DFT results

When PbSi3C4 (Amm2) is calculated with revPBE+D3(BJ), the hole mass (harmonic mean over directions) is 0.385 m_e.
When elpasolite ScKRb2F6 is calculated with DFT (PBEsol) (remark: doubtful), the hole mass (harmonic mean over directions) is 5.616 m_e.
We ran DFT (PBE) on WMo3S3Se5 (P3m1) (+4.5% shear strain between [0001] and [1-100]) (remark: doubtful: the gap is so narrow that the bands may be inverted) and found that its hole mass (harmonic mean over directions) is 1.111 m_e.
When Na6SbAsO8 (P23) is calculated with r2SCAN meta-GGA, the hole mass (harmonic mean over directions) is 4.147 m_e.
When Zn2MgS3 (Cc) (+1.8% shear strain between [001] and [010]) is calculated with DFT (PBEsol), the hole mass (harmonic mean over directions) is 0.475 m_e.
When H2Mg2SiO5 (Imm2) (+2% biaxial strain in the (001) plane) is calculated with SCAN, the hole mass (harmonic mean over directions) is 6.223 m_e.
We ran DFT (PBE) on Cd3SeTe2 (I-4m2) (-2.4% uniaxial strain along [100]) and found that its hole mass (harmonic mean over directions) is 0.109 m_e, its energy relative to the unstrained cell is 2.489 meV/atom and its uniaxial stress, positive in tension is -0.970 GPa.
We ran r2SCAN meta-GGA on Cd4HgTe5 (I-4) (on the lattice of HgZn4Te5) and found that its hole mass (harmonic mean over directions) is 0.191 m_e.
We ran rVV10 on hexagonal molybdenum ditelluride (+3.6% uniaxial strain along [1-100]) and found that its hole mass (harmonic mean over directions) is 1.237 m_e, its energy relative to the unstrained cell is 10.20 meV/atom and its uniaxial stress, positive in tension is 3.340 GPa.
When InTl2I3 (Cmmm) (at 1.5 GPa) is calculated with WC, the hole mass (harmonic mean over directions) is 0.244 m_e.
When GaIn2Sc2N5 (R3m) (+1% uniaxial strain along [0001]) is calculated with r2SCAN meta-GGA, the hole mass (harmonic mean over directions) is 0.472 m_e.
We ran GLLB-SC on AlGa7N8 (Cm) (-1.5% uniaxial strain along [010]) and found that its hole mass (harmonic mean over directions) is 0.559 m_e.